{"compound": "N2H4 adsorbed on Ir(111) precovered with 1.9 hfac per nm²", "system": "1.61 nm² cell, hfac: hexafluoroacetylacetonate", "method": "optB88-vdW//rev-vdW-DF2", "remark": "the same calculation in rev-vdW-DF2 missed its lab check on clean surfaces; the clean surface's cell may differ in width", "adsorption energy difference from the bare surface (positive if weaker) [eV]": -0.69}
{"compound": "Ru(C2H5)Cp(CO)2 adsorbed on Ru(10-15) precovered with 1.8 (Cp) per nm²", "system": "1.69 nm² cell", "method": "r2SCAN+rVV10//rev-vdW-DF2", "remark": "the same calculation in rev-vdW-DF2 missed its lab check on clean surfaces; it binds differently on the clean surface", "adsorption energy difference from the bare surface (positive if weaker) [eV]": 0.46}
{"compound": "H2 on Mo(321) in the presence of preadsorbed acac (2.4 ligands/nm²)", "system": "1.67 nm² cell, acac: acetylacetonate", "method": "optB88-vdW//rev-vdW-DF2", "remark": "the same calculation in rev-vdW-DF2 missed its lab check on clean surfaces; it may split as it lands; the clean surface's cell may differ in width", "adsorption energy difference from the bare surface (positive if weaker) [eV]": 0.07}
{"compound": "SiCl4 on the Si-terminated CoSi2(111) surface with a precoverage of 3.4 EtCp per nm²", "system": "1.49 nm² cell", "method": "r2SCAN+rVV10//rev-vdW-DF2", "remark": "the same calculation in rev-vdW-DF2 missed its lab check on clean surfaces; the layer has a lower arrangement that the search missed; the clean surface's cell may differ in width", "adsorption energy difference from the bare surface (positive if weaker) [eV]": 0.03}
{"compound": "SiHCl3 adsorbed on Ni/Si-terminated NiSi(111) precovered with 1.9 dmap per nm²", "system": "1.54 nm² cell, dmap: 1-dimethylamino-2-propoxide", "method": "r2SCAN+rVV10//rev-vdW-DF2", "remark": "the same calculation in rev-vdW-DF2 missed its lab check on clean surfaces; the layer has a lower arrangement that the search missed; the clean surface's cell may differ in width", "adsorption energy difference from the bare surface (positive if weaker) [eV]": 0.01}
{"compound": "Si2H6 adsorbed on Si-terminated C54-TiSi2(111) precovered with 3.9 (Cp) per nm²", "system": "1.82 nm² cell", "method": "rev-vdW-DF2", "remark": "this method missed its lab check on clean surfaces; an adsorbed state may be short-lived; the layer has a lower arrangement that the search missed; the clean surface's cell may differ in width; it binds differently on the clean surface", "adsorption energy difference from the bare surface (positive if weaker) [eV]": 0.23}
{"compound": "Ni(CH2CHCH2)Cp adsorbed on Al/Ni-terminated NiAl(110) precovered with 12.8 Al per nm²", "system": "0.94 nm² cell", "method": "r2SCAN+rVV10//rev-vdW-DF2", "remark": "the same calculation in rev-vdW-DF2 missed its lab check on clean surfaces; it binds differently on the clean surface", "adsorption energy difference from the bare surface (positive if weaker) [eV]": -1.29}
{"compound": "N2H4(ads) on Rh(211) precovered with cyclopentadienyl (Cp) groups at 1.7 per nm²", "system": "1.78 nm² cell", "method": "rev-vdW-DF2", "remark": "this method missed its lab check on clean surfaces; the search may have missed a lower arrangement of the layer; the clean surface's cell may differ in width", "adsorption energy difference from the bare surface (positive if weaker) [eV]": 0.32}
{"compound": "SiHI2 adsorbed on Si-terminated Mo3Si(110) precovered with 11.8 Si per nm²", "system": "1.35 nm² cell", "method": "optB88-vdW//rev-vdW-DF2", "remark": "the same calculation in rev-vdW-DF2 missed its lab check on clean surfaces; an adsorbed state may be short-lived", "adsorption energy difference from the bare surface (positive if weaker) [eV]": 0.87}